We ran HSEsol on a thin film exposing the (100) face of In₂Te (with a thickness of about 9 Å) (remark: doubtful) and found that its work function is 4.21 eV.